{"compound": "Ti(cyclo[CCHCHCHCH])Cp adsorbed on Si/Ti-terminated C54-TiSi2(131) (axes a < b < c)", "method": "rev-vdW-DF2", "remark": "this method missed its lab check; an adsorbate's ring lies on the surface, and has nearly left its metal", "formation energy relative to Ti(s), CH4(g) and H2(g) [eV]": 7.67}
{"compound": "atomic Si adsorbed on Co/Si-terminated CoSi(100) precovered with 13.7 Si per nm²", "system": "1.17 nm² cell", "method": "optB88-vdW//rev-vdW-DF2", "remark": "the same calculation in rev-vdW-DF2 missed its lab check on clean surfaces; the surface itself rearranges", "formation energy relative to SiH4(g) and H2(g) [eV]": 0.23, "E_ads − E_ads(clean surface), positive if weaker [eV]": 0.38}
{"compound": "Co(cyclo[C(CHCH3)CHCHCHCH])(EtCp) adsorbed on Co/Si-terminated CoSi2(110)", "method": "rev-vdW-DF2", "remark": "this method missed its lab check", "formation energy relative to Co(s), CH4(g) and H2(g) [eV]": 13.15}
{"compound": "O_i in a-In-Zn-O (In:Zn = 1:3)", "system": "mean over sites, Fermi level at the conduction band minimum, against ½O2", "method": "HSE06", "remark": "a learned potential made the glass; not checked against measurements, and a related check on crystals missed", "E_f (q = -2) [eV]": -0.30}
{"compound": "COH on Al/Cu-terminated η2-CuAl(001) (axis setting b < c < a)", "method": "r2SCAN+rVV10//rev-vdW-DF2", "remark": "the same calculation in rev-vdW-DF2 missed its lab check", "formation energy taking CH4(g), H2O(g) and H2(g) as reference states [eV]": 2.83}
{"compound": "amorphous indium gallium zinc oxide (In:Ga:Zn = 1:3:2 in atomic ratio) with interstitial oxygen", "system": "at a site where it rests at charge 0 as a peroxide ion, with O bonded to Ga at 1.88 Å, Zn at 2.05 Å, and O bonded to Zn at 2.13 Å, In at 2.21 Å, Fermi level at the conduction band minimum, against ½O2", "method": "DD-PBE0", "remark": "a learned potential made the glass; not checked against measurements, and a related check on crystals missed; a single hole may be bound too weakly; one site in one model", "E_f (q = -1) [eV]": -0.27}
{"compound": "CH2OH adsorbed on Ru(0001) precovered with 5.9 C2H5 per nm²", "system": "1.02 nm² cell", "method": "r2SCAN+rVV10//rev-vdW-DF2", "remark": "the same calculation in rev-vdW-DF2 missed its lab check on clean surfaces", "formation energy taking CH4(g), H2O(g) and H2(g) as reference states [eV]": 1.68, "E_ads − E_ads(clean surface), positive if weaker [eV]": 0.94}
{"compound": "Al(N(CH3)2)2Cp adsorbed on NiAl(100) with Al termination", "method": "optB88-vdW//rev-vdW-DF2", "remark": "the same calculation in rev-vdW-DF2 missed its lab check; an adsorbate's ring lies on the surface, and has nearly left its metal", "ΔE_f (reference: Al(N(CH3)2)2Cp gas) [eV]": -4.40, "formation energy referenced to solid Al and gas-phase CH4, NH3 and H2 [eV]": 4.51}
{"compound": "substitutional Cl on the O site in amorphous Ga-Zn-O (Ga:Zn = 1:2)", "system": "at an O site originally bonded to Ga at 1.86 Å, Ga at 1.88 Å, Zn at 1.96 Å, Fermi level at the conduction band minimum, against ½Cl2 and ½O2", "method": "HSE06", "remark": "a learned potential made the glass; not checked against measurements; one site in one model; includes a lasting rearrangement of the glass", "E_f (q = +1) [eV]": 2.40, "E_f (q = -1) [eV]": 3.17}
{"compound": "CF2 adsorbate on Pt(111)", "method": "optB88-vdW//rev-vdW-DF2", "remark": "the same calculation in rev-vdW-DF2 missed its lab check", "formation energy taking HF(g), CH4(g) and H2(g) as reference states [eV]": 1.86}
{"compound": "O atom in an interstitial position near the boundary between orthorhombic Hf0.5Zr0.5O2(100) and amorphous SiO2", "system": "0.5 Å into the amorphous SiO2 from interface 2, bonded to 1 O + 1 Zr at charge 0, bonded to 1 Hf + 1 Si + 1 Zr at charge -2, Fermi level at the VBM of orthorhombic Hf0.5Zr0.5O2, against O2 molecules", "method": "HSE06", "remark": "one site in one model; the defect moves or rebonds away from this site; not checked against measurements", "E_f (q = -1) [eV]": 3.77}
{"compound": "Ni(cyclo[CCHCHCHCH]) adsorbed on Al-terminated Ni2Al3(10-11)", "method": "RPBE//rev-vdW-DF2", "remark": "the same calculation in rev-vdW-DF2 missed its lab check", "formation energy relative to Ni(s), CH4(g) and H2(g) [eV]": 5.35}
{"compound": "Ti(CH3NCH2)(N(CH3)2)Cl2 on Si/Ti-terminated Ti5Si3(0001)", "method": "r2SCAN+rVV10//rev-vdW-DF2", "remark": "the same calculation in rev-vdW-DF2 missed its lab check; run without spin, with rev-vdW-DF2's change with spin added; the program warned about an electronic state; some starts fell apart, so it may be short-lived", "reaction energy of formation from solid titanium and the gases CH4, NH3, HCl and H2 [eV]": -3.13}
{"compound": "H_i in a-In-Sn-O (In:Sn = 1:1)", "system": "mean over sites, Fermi level at the conduction band minimum, against ½H2", "method": "HSE06", "remark": "a learned potential made the glass; not checked against measurements; some of its traps are shallow in r2SCAN, and may ionise in a larger cell", "E_f (q = -1) [eV]": 0.58}
{"compound": "interstitial O near the interface of amorphous Al2O3 on monolayer MoS2", "system": "0.2 Å into the monolayer MoS2 from interface 1, bonded to 1 S at charge 0, bonded to 1 Al + 1 S at charge -2, Fermi level at the VBM of monolayer MoS2, against O2 molecules", "method": "HSE06+D3(BJ)", "remark": "one site in one model; includes a wider rearrangement of the stack; the defect moves or rebonds away from this site; not converged with the cell's size; not checked against measurements", "E_f (q = 0) [eV]": -0.73}
{"compound": "SiH3SiH2SiH2 adsorbed on Si-terminated TaSi2(10-12) precovered with 11.8 Si per nm²", "system": "1.53 nm² cell", "method": "RPBE//rev-vdW-DF2", "remark": "the same calculation in rev-vdW-DF2 missed its lab check on clean surfaces", "formation energy relative to SiH4(g) and H2(g) [eV]": -0.14}
{"compound": "V_In near the Al2O3/In0.5Ga0.5As(001) interface (As-terminated In0.5Ga0.5As)", "system": "5.4 Å into the In0.5Ga0.5As from interface 2, the lower As-terminated (001) face of In0.5Ga0.5As against Al2O3, at a site bonded to 4 As, Fermi level at the VBM of In0.5Ga0.5As, against tetragonal In", "method": "HSE06", "remark": "one site in one model; the defect moves or rebonds away from this site; a hybrid's energy for a metal is a doubtful reference; not checked against measurements", "E_f (q = +3) [eV]": 2.45, "E_f (q = +2) [eV]": 2.49, "E_f (q = +1) [eV]": 2.44}
{"compound": "interstitial O near the interface of SiO2 on the polar faces of 4H-SiC (model 3)", "system": "2.8 Å into the amorphous SiO2 from interface 1, the Si face, (0001), of 4H-SiC against SiO2, bonded to 2 Si at charge 0, bonded to 2 Si at charge -2, Fermi level at the VBM of 4H-SiC, against O2 molecules", "method": "HSE06", "remark": "one site in one model; the defect moves or rebonds away from this site; not checked against measurements", "E_f (q = 0) [eV]": 1.66}
{"compound": "O_i near the a-HfO2/a-SiO2 interface", "system": "3.4 Å into the amorphous HfO2 from interface 2, bonded to 2 O at charge +2, bonded to 4 Hf at charge -2, Fermi level at the VBM of amorphous HfO2, against O2 molecules", "method": "r2SCAN", "remark": "one site in one model; not checked against measurements", "E_f (q = 0) [eV]": 0.72, "E_f (q = -1) [eV]": 2.42}
{"compound": "an O vacancy near the interface of SiO2 on Si0.75Ge0.25(110) strained to Si", "system": "5.1 Å into the amorphous SiO2 from interface 1, at a site bonded to 2 Si, Fermi level at the VBM of Si0.75Ge0.25, against O2 molecules", "method": "HISS", "remark": "one site in one model; its rebonding leaves an atom further out short of a bond; the defect moves or rebonds away from this site; not converged with the cell's size; not checked against measurements", "E_f (q = +2) [eV]": 6.83}
{"compound": "Zr(CH3C(CH2)CH3)Cl3 adsorbed on Al-terminated D023-ZrAl3(110)", "method": "RPBE//rev-vdW-DF2", "remark": "the same calculation in rev-vdW-DF2 missed its lab check", "formation energy referenced to solid Zr and gas-phase CH4, HCl and H2 [eV]": -1.34}
{"compound": "an O vacancy in amorphous In2O3 (in cells of 150 atoms)", "system": "mean over 10 sites with 4 In around the O site, Fermi level at the conduction band minimum, against ½O2", "method": "HSE06", "remark": "a learned potential made the glass; not checked against measurements", "E_f (q = +2) [eV]": 1.28}
{"compound": "COOH on F/Ir(211) at an F precoverage of 12.8 atoms/nm²", "system": "1.09 nm² cell", "method": "rev-vdW-DF2", "remark": "this method missed its lab check on clean surfaces", "formation energy taking H2O(g), CH4(g) and H2(g) as reference states [eV]": 1.06, "E_ads − E_ads(clean surface), positive if weaker [eV]": 0.45}
{"compound": "CH3CH(CH2)CH3 adsorbed on Al-terminated Al3Ta(110) precovered with 17.2 Al per nm²", "system": "1.4 nm² cell", "method": "optB88-vdW//rev-vdW-DF2", "remark": "the same calculation in rev-vdW-DF2 missed its lab check on clean surfaces; the surface itself rearranges", "formation energy relative to CH4(g) and H2(g) [eV]": 2.19, "E_ads − E_ads(clean surface), positive if weaker [eV]": 0.20}
{"compound": "Na interstitial near the Si4O5N2–Si(001) interface", "system": "1.4 Å into the amorphous Si4O5N2 from interface 2, bonded to 6 O at charge +1, Fermi level at the VBM of Si, against bcc Na", "method": "HSE06", "remark": "one site in one model; a hybrid's energy for a metal is a doubtful reference; not checked against measurements", "E_f (q = +1) [eV]": -0.91}
{"compound": "In_Al near the a-Al2O3/a-InGa3Zn2O8 interface", "system": "5.2 Å into the amorphous Al2O3 from interface 1, at a site bonded to 6 O, Fermi level at the VBM of amorphous InGa3Zn2O8, against tetragonal In and fcc Al", "method": "r2SCAN", "remark": "one site in one model; not checked against measurements", "E_f (q = +1) [eV]": 4.45, "E_f (q = 0) [eV]": 4.74}
{"compound": "Rh(100) with adsorbed cyclo-CH2CH2CHCHCH", "method": "rev-vdW-DF2", "remark": "this method missed its lab check", "formation energy relative to CH4(g) and H2(g) [eV]": 3.37}
{"compound": "Pt(PF3) adsorbed on silicon-terminated PtSi(011) (lattice axes b < a < c) with a precoverage of 10.1 Si per nm²", "system": "1.58 nm² cell", "method": "r2SCAN+rVV10//rev-vdW-DF2", "remark": "the same calculation in rev-vdW-DF2 missed its lab check on clean surfaces", "formation energy referenced to solid Pt and gas-phase HF, PH3 and H2 [eV]": -4.02, "E_ads − E_ads(clean surface), positive if weaker [eV]": -0.81}
{"compound": "oxygen vacancy close to the interface between amorphous Al2O3 and (-201) β-Ga2O3", "system": "3.4 Å into the amorphous Al2O3 from interface 1, at a site bonded to 3 Al, Fermi level at the VBM of β-Ga2O3, against O2 molecules", "method": "HISS", "remark": "one site in one model; not checked against measurements", "E_f (q = +1) [eV]": 1.81, "E_f (q = 0) [eV]": 6.21}
{"compound": "CH2CH2I adsorbed on (110)-oriented molybdenum after prior adsorption of 2.3 C₅H₅ groups per nm²", "system": "1.75 nm² cell", "method": "optB88-vdW//rev-vdW-DF2", "remark": "the same calculation in rev-vdW-DF2 missed its lab check on clean surfaces; an adsorbed state may be short-lived", "formation energy taking CH4(g), HI(g) and H2(g) as reference states [eV]": 0.64}
{"compound": "H interstitial near the Si2N2O–Si(001) interface", "system": "0.8 Å into the amorphous Si2N2O from interface 1, bonded to 1 Si at charge +1, bonded to 1 Si at charge -1, Fermi level at the VBM of Si, against H2 molecules", "method": "r2SCAN", "remark": "one site in one model; not checked against measurements", "E_f (q = -1) [eV]": 0.95}
{"compound": "H interstitial near the Al2O3–Ge(001) interface", "system": "0.3 Å into the Ge from interface 2, the lower (001) face of Ge against Al2O3, bonded to 1 O at charge +1, bonded to 1 O at charge -1, Fermi level at the VBM of Ge, against H2 molecules", "method": "HISS", "remark": "one site in one model; the H stays a proton, with its electrons on the stack's own atoms; its depth differs with its charge; not checked against measurements", "E_f (q = -1) [eV]": 0.39}